Simulation summary

| compound | system | method | remark | result |
|---|---|---|---|---|
| (111)-oriented SrTiO₃/BaTiO₃ perovskite superlattice | R3m phase, 1/3 cation-layer periodicity, no external stress | r2SCAN+rVV10 | not checked against measurements | calculated Eg 2.63 eV |
| Al-substituted rutile TiO₂ (8-f.u. supercell, 2 Al_Ti, 1 oxygen vacancy) | lowest-energy config. found, (110) film strained to match RuO₂, s.g. Cm | DD-PBE0 on r2SCAN+rVV10 geometries | not checked against measurements | calculated Eg 3.78 eV |
| wurtzite-type AlN with scandium substituted on 50% of the cation sites | (0001) film with εxx = εyy = +1% in the film plane, one Al₂₄Sc₂₄N₄₈ SQS supercell, all dipoles reversed together via the layered hexagonal structure | HSE06 on r2SCAN+rVV10 geometries | - | calculated Eg (at the transition state) 2.07 eV |
| Ba-alloyed RP Sr₃Ti₂O₇ (2 Sr → Ba per 2 f.u.) | lowest-energy config. found, stress = 0, SG I4/mmm | HSE06 on r2SCAN+rVV10 geometries | not checked against measurements | calculated Eg 3.38 eV |
| Ni-doped polar orthorhombic HfO₂ (Pca2₁) with Ni on 9.38% of cation sites and charge-compensating vacancies on 4.69% of O sites | 0 GPa, Hf₂₉Ni₃O₆₁ quasirandom supercell, single configuration | HSE06 | not checked against measurements | calculated Eg (counting any defect levels) 4.08 eV |
| the 180° domain wall on (010) in polar orthorhombic (Pca21) HfO2 | with the tetragonal pattern kept and the polar layers in register, strained across the polar axis by -1.5% along a and 0% along b | r2SCAN+rVV10 | not checked against measurements | calculated Eg (of a single domain, on the supercell's k-mesh) 4.98 eV; calculated Eg (with the walls, on the supercell's k-mesh) 4.89 eV; valence band maximum relative to that of a single domain 0.12 eV; ΔEc relative to a single domain 0.02 eV |
| polar orthorhombic HfO₂ containing Zr on 25% of the cation sites in a planar arrangement, adjacent cation planes normal to the b axis being filled in turn | stress-free Hf₂₄Zr₈O₆₄ supercell, uniform ferroelectric switching through the tetragonal phase | HSE06 on r2SCAN+rVV10 geometries | - | calculated Eg (at the transition state) 6.20 eV |
| antipolar orthorhombic Pbca ZrO₂ with a samarium cation fraction of 18.8% and a compensating oxygen-vacancy concentration of 4.69% of O sites | 0 GPa, Zr₂₆Sm₆O₆₁ quasirandom supercell, single configuration | HSE06 on r2SCAN+rVV10 geometries | not checked against measurements; a more distorted form of the stress-free antipolar phase is lower; 4f levels left out | calculated Eg (counting any defect levels) 5.08 eV |
| C-doped m-HfO₂ (P21/c), 3.12 cat% C | 0 GPa, Hf₃₁CO₆₄ quasirandom supercell, single configuration | HSE06 | not checked against measurements | calculated Eg (counting any defect levels) 5.69 eV |
| wurtzite-type AlN with dysprosium substituted on 16.7% of the cation sites | no applied stress, one quasirandom Al₄₀Dy₈N₄₈ supercell, single-domain homogeneous reversal by way of the h-BN-type structure | HSE06 on r2SCAN+rVV10 geometries | 4f levels left out | calculated Eg (at the transition state) 3.14 eV |
| Ruddlesden-Popper Sr₃Ti₂O₇ with 1 La and 1 Na substituting for Sr per 2 formula units | energetically preferred among sampled configurations, mechanically free, P1 structure | HSE06 on r2SCAN+rVV10 geometries | not checked against measurements | calculated Eg 3.66 eV |
| aluminum-doped tetragonal Hf₀.₅Zr₀.₅O₂ (space group P42/nmc) with Al on 6.25% of its cation sites and compensating vacancies on 1.56% of its O sites | Hf₁₅Zr₁₅Al₂O₆₃ SQS supercell, one configuration, matched to the polar phase's (111) plane at -1% biaxial strain, own lowest-energy orientation | PBEsol | not checked against measurements; the tetragonal cell is distorted, and is tetragonal only on average | calculated Eg (counting any defect levels) 4.02 eV |
| Mg-doped polar orthorhombic Hf₀.₅Zr₀.₅O₂ (Pca2₁) with Mg on 3.12% of cation sites and charge-compensating vacancies on 1.56% of O sites | uniform switching through the tetragonal structure, (111) film, ε_biax = -2%, one quasirandom Zr₁₆Hf₁₅MgO₆₃ cell | HSE06 on r2SCAN+rVV10 geometries | the tetragonal structure is distorted | calculated Eg (at the transition state) 5.57 eV |
| B3-type AlN:Hf with cation-site occupancies of 12.5% Hf and 4.17% compensating vacancies | 0 GPa, Al₄₀Hf₆N₄₈ quasirandom supercell, single configuration | r2SCAN | the same calculation in HSE06 missed its lab check | calculated Eg (counting any defect levels) 2.22 eV |
| TiO₂ in its rutile form | (100) film at +3% biaxial strain, space group Pnn2 | HSE06 on r2SCAN+rVV10 geometries | not checked against measurements | calculated Eg 3.51 eV |
| polar orthorhombic (Pca21) ZrO2 with Gd on 6.25% of the cation sites and compensating vacancies on 1.56% of the O sites | clamped to the polar phase's (001) plane at -3% biaxial strain, in its own lowest orientation, one quasi-random Zr30Gd2O63 cell | PBEsol | not checked against measurements; 4f levels left out | calculated Eg (counting any defect levels) 3.49 eV |